Q: What does DFT-LDA give for FeTe2 in P-3m1?
A: The DOS within ~0.2 eV of EF is 1.142 states/eV per atom, the mean Fermi speed is 2.364 10⁵ m/s, the spin polarisation near the Fermi level is -67.33 %, the max. atomic spin moment ms is 1.427 μ_B and the structural energy difference relative to the Pnnm form is 134.6 meV/atom.